Compound, Space group, System, Theory, Vacuum work function [eV]
Pd₂AuAl, P4/nmm, (001) surface, r²SCAN, 4.90
Hf₅Si₃, P6₃/mcm, (101̄2) surface, r²SCAN, 3.97